formula, symmetry, system, functional, remark, substitution energy [eV]
Pt2CuAl, P4/mmm, "Ag at the Al position (Ag_Al), 1 out of 8", r2SCAN, -, 2.60
SnGe9Si2, Cm, "Bi at the Ge position (Bi_Ge) (site 4 of 9), 1 out of 27", r2SCAN, -, 1.46
Hf3ZrS7Se, Pm, "Nb substituting for Hf (site 2 of 3), 1 in 6", SevenNet-l3i5+D3(BJ) (machine-learned potential), -, 2.20
Na5GaGe2, P21/m, "Pb at the Ga position (Pb_Ga), 1 out of 4", PET-OMAD-S (machine-learned potential), -, 0.69
Cu2C3S3, P-1, "Ga at the C position (Ga_C) (site 1 of 3), 1 out of 12", r2SCAN+SOC, doubtful: it includes the strain energy of another functional's geometry, 1.28
HfCuGaAl, Pmmm, "In at the Ga position (In_Ga), 1 out of 8", rev-vdW-DF2, doubtful: it includes the strain energy of another functional's geometry, 0.83
BaV3O8, P21/m, "Sr at the Ba position (Sr_Ba), 1 out of 4", r2SCAN+rVV10, doubtful: it includes the strain energy of another functional's geometry, 0.57
RuCu3Al6, P3m1, "Fe substituting for Al (site 3 of 6), 1 in 24", MACE-MPA-0 (machine-learned potential), -, 1.47
A15 V3Pd, -, "Fe at the Pd position (Fe_Pd), 1 out of 8", r2SCAN, -, 0.12
Sr4PdZn3, Pmm2, "Al at the Zn position (Al_Zn) (site 3 of 3), 1 out of 12", PBEsol, -, 0.13
V3Fe, Pm-3n, "Co at the Fe position (Co_Fe), 1 out of 8", r2SCAN, -, -0.47
Pa, I4/mmm, "Zr substitutional (Zr_Pa), 1 out of 32", GAM, doubtful: it includes the strain energy of another functional's geometry, 0.32
TaSi2, P3112, "Ti substituting for Ta, 1 in 9", r2SCAN, -, -0.38
BaSr2Ga2Al3, P63/mmc, "Hg at the Ga position (Hg_Ga), 1 out of 8", r2SCAN+D3(BJ)-ATM, doubtful, 0.09
TaCr2, Fd-3m, "Pb at the Cr position (Pb_Cr), 1 out of 16", AM05, doubtful: it includes the strain energy of another functional's geometry, 2.45
Ga7P4As3, Cm, "Si at the Ga position (Si_Ga) (site 7 of 7), 1 out of 14", PBEsol, doubtful, 1.24
monoclinic GdNbO4, -, "Eu at the Gd position (Eu_Gd), 1 out of 4", PBEsol, -, 1.53
Ta3TeI7, P63mc, "Br at the I position (Br_I) (site 2 of 3), 1 out of 28", LDA, doubtful: it includes the strain energy of another functional's geometry, -0.54
AgAsO3, R-3, "Cu at the Ag position (Cu_Ag), 1 out of 8", LDA, doubtful: it includes the strain energy of another functional's geometry, -0.04
Ta3RhCo8, P2/m, "Ti at the Ta position (Ti_Ta) (next to 10 Co and 2 Rh), 1 out of 6", HSE06, -, -0.25
Sr2ScSbO6, C2/m, "Bi substituting for Sb, 1 in 4", PBEsol, -, 2.77
BaYMnS4, P21/m, "Cs at the Ba position (Cs_Ba), 1 out of 4", PET-OMat-S (machine-learned potential), -, 2.31
ε-TiO, -, "Ru at the Ti position (Ru_Ti) (6-fold site), 1 out of 18", r2SCAN+rVV10, doubtful: it includes the strain energy of another functional's geometry, 5.25
V3Ru5, Pbam, "Hf at the vanadium position (Hf_V) (8-fold site), 1 out of 12", MS-B86bl, doubtful: it includes the strain energy of another functional's geometry, 0.43